MgY2O4 (Cmcm, no. 63) | GGA-PBEsol | highest zone-center phonon frequency of the computed cell 577.9 cm-1
CuBiIn4 (P4/mmm, no. 123) | MACE-MPA-0 (machine-learned potential) | highest zone-center phonon frequency of the computed cell 138.8 cm-1
Cs2ThBr6 (P-3m1) | r2SCAN+D4 | highest zone-center phonon frequency of the computed cell 189.1 cm-1
K2RbIrH6 (Fm-3m, no. 225) | r2SCAN+D3(BJ)-ATM | highest zone-center phonon frequency of the computed cell 2168 cm-1
Ca2IrRhAg (Cm) | MACE-MPA-0 (machine-learned potential) | highest zone-center phonon frequency of the computed cell 202.5 cm-1 | ΔH_mix relative to Ca2Rh2Ag (Immm) and Ca2Ir2Ag (Immm) 11.45 meV per atom
BaAlGaB2O7 (R3, no. 146) | GGA-PBEsol | highest zone-center phonon frequency of the computed cell 1280 cm-1
NaSr2O6I (Fm-3m, no. 225) | HSE06 | highest zone-center phonon frequency of the computed cell 797.9 cm-1
SnSe (P21/m) | LDA (remark: doubtful) | highest zone-center phonon frequency of the computed cell 168.9 cm-1